DFT results

When Cd substituting for Ag in Ca3Ag2Zn (C2/m) (1 in 8) is calculated with r2SCAN, the substitutional energy is -0.12 eV.
When Ge1 Ni3 Pd2 Si3 (Amm2) is calculated with PET-OMat-S (machine-learned potential) (remark: without LO-TO splitting), the maximum zone-center phonon frequency (no LO-TO splitting) is 365 cm⁻¹.
When a neutral selenium monovacancy (V_Se) (site 1 of 3) in S2 Se6 Ta1 W3 (Pmm2) (periodic cell with 24 atoms) is calculated with LDA, the electronic density of states near the Fermi level (within about 0.4 eV) is 0.383 states/eV per atom.
We ran LDA on a sheet of TaO2I (Cmcm) (2 layers) and found that its hole effective mass m_h* harmonically averaged over directions is 0.590 m_e.
When tin substituting for magnesium (Sn_Mg) in Mg2 Pt9 Y1 (P4/mmm) (on 1 of 4 sublattice sites) is calculated with r2SCAN+SOC, the electronic density of states near the Fermi level (within about 0.4 eV) is 0.680 states/eV per atom.
We ran MACE-MPA-0 (machine-learned potential) on RuIr2Co (P4/mmm) and found that its cell volume per atom is 13.6 Å³/atom.
When C4 Nb1 Sc1 Ti2 (Imma) is calculated with mBEEF (remark: doubtful: it includes the strain energy of another functional's geometry), the ΔE_f is -0.79 eV per atom.
When Ag1 Au3 Cu2 Ga4 (Amm2) is calculated with HSE06, the electronic density of states near the Fermi level (within about 0.4 eV) is 0.255 states/eV per atom.
We ran HSE06 on the (110) facet of Si6 V1 W2 (I4/mmm) (9.0 Å slab) (remark: doubtful: it includes the strain energy of another functional's geometry) and found that its E_surf is 2.55 J m-2.
We ran PBEsol on ordered TiTa0.5Nb0.5C2 (P4mm) and found that its min. optical phonon freq. at Γ (imag. as negative) is 145.0 cm⁻¹.
When yttrium substituting for calcium (Y_Ca) in Ca1 O3 Ru1 (P6322) (on 1 of 6 sublattice sites) is calculated with TPSS, the electronic density of states near the Fermi level (within about 0.4 eV) is 0.572 states/eV per atom.
We ran HSE06 on Rh substituting for V in B-V2O5 (C2/c) (1 in 8) (remark: doubtful: it includes the strain energy of another functional's geometry) and found that its substitutional energy is 7.12 eV.